First-principles data

RbBF₄ (Cmcm, #63), neutral F vacancy (VF) (site 2 of 2), supercell of 36 atoms by DFT-r2SCAN -> net μ_spin per cell 1 Bohr magnetons, largest local magnetic moment (spin contribution) 0.134 Bohr magnetons
TiZrPb₂O₆ (P4mm, #99), N dopant on an O site (NO) (next to 1 Zr), 1 of 24 replaced by DFT-r2SCAN (remark: doubtful) -> net μ_spin per cell 1 Bohr magnetons
CaCu5-type Ni₅Y, Hf dopant on an Y site (HfY), 1 of 6 replaced by DFT (LDA) (remark: doubtful) -> net μ_spin per cell 2.786 Bohr magnetons
ZrBaO₃ (I4/mcm, #140), neutral Zr vacancy (VZr), supercell of 30 atoms by DFT-PBE -> net μ_spin per cell 3.929 Bohr magnetons, largest local magnetic moment (spin contribution) 0.482 Bohr magnetons
Zn₅CdS₃Se₃ (P3m1, #156), Ga dopant on a Zn site (GaZn) (site 5 of 5), 5% Ga substitution by DFT-r2SCAN (remark: doubtful: the moment doesn't fit the electron count, so bands are partly filled on this k-mesh) -> net μ_spin per cell 0.556 Bohr magnetons, largest local magnetic moment (spin contribution) 0.148 Bohr magnetons
CdGdCsTe₃ (Cmcm, #63), neutral native Te interstitial (Teᵢ), supercell of 36 atoms by DFT-PBEsol (remark: doubtful) -> net μ_spin per cell 42 Bohr magnetons
SnGe₂Si₃N₈ (Pm, #6), In dopant on a Si site (InSi) (site 3 of 3), 11.1% In substitution by DFT-PBE (remark: doubtful: the moment doesn't fit the electron count, so bands are partly filled on this k-mesh) -> net μ_spin per cell 0.591 Bohr magnetons, largest local magnetic moment (spin contribution) 0.207 Bohr magnetons
Nb₄Ag₂O₁₁ (R3c, #161), Cl dopant on an O site (ClO) (site 5 of 5), 1 of 22 replaced by DFT-PBEsol (remark: doubtful) -> net μ_spin per cell 0.472 Bohr magnetons, largest local magnetic moment (spin contribution) 0.092 Bohr magnetons
zinc-blende CdSe (F4̄3m, #216), In dopant on a Cd site (InCd), 1 of 16 replaced by DFT-PBE (remark: doubtful) -> net μ_spin per cell 0.500 Bohr magnetons, largest local magnetic moment (spin contribution) 0.089 Bohr magnetons
GaAl2P2As (P3m1), Hg substituting for Al (next to 3 As and 1 P), 1 in 8 by DFT-HSE06 (remark: doubtful) -> net μ_spin per cell 0.000 Bohr magnetons, largest local magnetic moment (spin contribution) 0.000 Bohr magnetons
SnSi₂N₄ (P2₁/m, #11), B dopant on a Si site (BSi) (site 2 of 2), 1 of 8 replaced by DFT-r2SCAN -> net μ_spin per cell 1 Bohr magnetons, largest local magnetic moment (spin contribution) 0.264 Bohr magnetons
FeNa₄O₄ (P1̄, #2), Mg dopant on a Na site (MgNa) (site 3 of 4), 12.5% Mg substitution by DFT (LDA) -> net μ_spin per cell 9 Bohr magnetons, largest local magnetic moment (spin contribution) 3.646 Bohr magnetons
Zn₃Cd₂S₄Se (R3m, #160), neutral Zn vacancy (VZn) (next to 4 S), supercell of 40 atoms by DFT-PBE (remark: doubtful: the moment doesn't fit the electron count, so bands are partly filled on this k-mesh) -> net μ_spin per cell 1.575 Bohr magnetons, largest local magnetic moment (spin contribution) 0.206 Bohr magnetons
GaInSeTe, Ge dopant on a Ga site (GeGa) in a sheet, 1 of 9 replaced by DFT-PBEsol (remark: doubtful) -> net μ_spin per cell 0.500 Bohr magnetons, largest local magnetic moment (spin contribution) 0.070 Bohr magnetons
Al₃ScN₄ (Pm3̄m, #221), O dopant on a N site (ON) (next to 6 Al), 25% O substitution by DFT-HSE06 (remark: doubtful) -> net μ_spin per cell 0.334 Bohr magnetons, largest local magnetic moment (spin contribution) 0.033 Bohr magnetons
InScN₂ (P4/mmm, #123), Ge dopant on a N site (GeN) (next to 2 In and 4 Sc), 1 of 16 replaced by DFT-PBE (remark: doubtful: the moment doesn't fit the electron count, so bands are partly filled on this k-mesh) -> net μ_spin per cell 0.555 Bohr magnetons, largest local magnetic moment (spin contribution) 0.087 Bohr magnetons
VS2, Hf substituting for V in a sheet, 1 in 12 by DFT-r2SCAN (remark: doubtful) -> net μ_spin per cell 8.515 Bohr magnetons
HfSnS4 (P-3m1), P substituting for S (next to 3 Hf), 1 in 16 by PBE0 (remark: doubtful) -> net μ_spin per cell 0.500 Bohr magnetons, largest local magnetic moment (spin contribution) 0.123 Bohr magnetons
TaNa₃S₄ (P4̄3m, #215), neutral Ta vacancy (VTa), supercell of 32 atoms by DFT-r2SCAN -> net μ_spin per cell 5 Bohr magnetons, largest local magnetic moment (spin contribution) 0.752 Bohr magnetons
Mg₂GeSiO₆ (R3, #146), neutral Ge vacancy (VGe), supercell of 40 atoms by DFT-r2SCAN -> net μ_spin per cell 4 Bohr magnetons, largest local magnetic moment (spin contribution) 0.532 Bohr magnetons
Mo₂S₃Te (P3m1, #156), neutral Mo vacancy (VMo) (next to 3 S and 3 Te), supercell of 24 atoms by PBE+D3(BJ) (remark: doubtful: the moment doesn't fit the electron count, so bands are partly filled on this k-mesh) -> net μ_spin per cell 0.682 Bohr magnetons, largest local magnetic moment (spin contribution) 0.088 Bohr magnetons
Mg2TiGeO6 (R3), F substituting for O (site 2 of 2), 1 in 24 by PW91 -> net μ_spin per cell 0.999 Bohr magnetons, largest local magnetic moment (spin contribution) 0.452 Bohr magnetons
Zn₆SSe₃Te₂ (P3m1, #156), neutral Zn vacancy (VZn) (site 5 of 6), supercell of 36 atoms by DFT-PBE (remark: doubtful: the moment doesn't fit the electron count, so bands are partly filled on this k-mesh) -> net μ_spin per cell 0.691 Bohr magnetons, largest local magnetic moment (spin contribution) 0.104 Bohr magnetons
LiCuAl10O16 (P2/m), neutral F interstitial, 28-atom cell by PBE+D4 (remark: doubtful: the run may have ended in a false, metastable or unconverged electronic or spin state) -> net μ_spin per cell 0.000 Bohr magnetons, largest local magnetic moment (spin contribution) 0.000 Bohr magnetons